Mn12LaB6 [R-3m, No. 166]
functional: DFT-PBE
largest spin moment on one atom: 1.550 μB

Ge2NBr, freestanding sheet, in the Ge2NI lattice
functional: HSE06@PBE
calculated smallest direct gap: 1.830 eV

smithsonite (ZnCO3) [R-3c], +3% biaxial strain in the (10-10) plane
functional: DFT-PBEsol
calculated smallest direct gap: 4.355 eV

AlTaN2O [C2/m], +2.4% biaxial strain in the (001) plane
functional: HSE06@PBE
calculated smallest direct gap: 2.783 eV

wolframite WNiO4, uniaxial strain ε = -0.75% along [001]
functional: DFT-PBEsol
electron effective mass: 0.92 m_e

Ta4Ru2N3 [C2/m]
functional: DFT (r2SCAN)
density of states within about 0.2 eV of the Fermi level: 0.565 states/eV per atom

BeGeCTe [R3m], on the lattice of BeSnCTe
functional: DFT-PBEsol
density of states within about 0.2 eV of the Fermi level: 0.561 states/eV per atom
mean Fermi velocity: 6.025 10⁵ m/s

GaLuO3 [P3m1, No. 156], (0001) biaxial strain, ε = -3.6%
functional: DFT-PBEsol
energy relative to the unstrained cell: 31.20 meV/atom
mean in-plane stress, positive in tension: -11.88 GPa

PdTe2 [P-3m1]
functional: MS2
density of states within about 0.2 eV of the Fermi level: 0.465 states/eV per atom
mean Fermi velocity: 6.681 10⁵ m/s

Ga2AlBP4 [Cm]
functional: MACE-MPA-0 (machine-learned potential)
volume: 18.5 Å³/atom

tetragonal GeO2, (001) biaxial strain, ε = -1%
functional: rigid-ion Morse (force field)
energy relative to the unstrained cell: 3.047 meV/atom
mean in-plane stress, positive in tension: -5.303 GPa

SnPSe3 [P21/c, No. 14], uniaxial strain ε = -1% along [100]
functional: DFT (LDA)
remark: doubtful: the k-points may have missed a band edge, or a crossing of bands
electron effective mass: 0.54 m_e

VReS4, sheet
functional: PBEsol+SOC
calculated smallest direct gap: 1.115 eV

Fe4PtO5 [P2/m, No. 10]
functional: PBE+U
volume: 12.8 Å³/atom

ordered Cd0.5Zn0.5PtF6 [P-1, No. 2], (001) biaxial strain, ε = -1.5%
functional: DFT-PBE
remark: doubtful
electron effective mass: 2.26 m_e

Heusler Pd2MnGe [Fm-3m, No. 225]
functional: DFT-PBEsol
magnetic moment: 1.01 μB/atom
measured: saturation moment per atom 0.8 μB (L21, spontaneous magnetisation at 4.2 or 5 K)